| formula | system | theory | remark | result |
|---|---|---|---|---|
| amorphous InGaZnO4 quenched at 270 K/ps | Ga atom (bonded to 5 O at 1.89 to 2.06 Å), melt-quench model no. 2, without defects | r2SCAN with semicore states | such values missed their lab check; a learned potential made the glass | gallium-71 quadrupolar coupling C_Q -23.0 MHz |
| MoO2Br2 adsorbed on Mo(110) precovered with 7.1 CH3 per nm² | 1.12 nm² cell | rev-vdW-DF2 | this method missed its lab check on clean surfaces | surface binding energy of the adsorbate, E_b (negative if bound) -3.08 eV |
| amorphous SiO2 with 4.1 OH per nm² | C atom (in a molecule with no bond to the surface; bonded to H, N and C; one of 2 alike) of intact adsorbed pyrrole, coverage 0.69 per nm² | HSE06 ΔSCF on r2SCAN+rVV10 geometries | its lab check passed, but had no case like this; one small patch, and a learned potential made the glass; the surface is metastable, as it has a lower form | C 1s core-electron binding energy (CEBE) from the adsorbate-free substrate's vacuum level on a scale anchored to one measured line 290.89 eV |
| bare monoclinic HfO2(-111) | C atom (bonded to 3 H and Si; one of 3 alike) of intact adsorbed SiMe3Cl, coverage 0.76 per nm² | HSE06 ΔSCF on r2SCAN+rVV10 geometries | its lab check passed, but had no case like this; at best metastable, as a reacted form is lower | C 1s core-electron binding energy (CEBE) from the adsorbate-free substrate's vacuum level on a scale anchored to one measured line 290.27 eV |